Calculated properties

| Compound | Symmetry | Case | Theory | Remark | Total magnetic moment per atom [μB per atom] |
|---|---|---|---|---|---|
| V3Fe5 | R32 | in the Mn3Fe5 lattice | r2SCAN meta-GGA | doubtful: two programs disagree under PBEsol | 0.8 |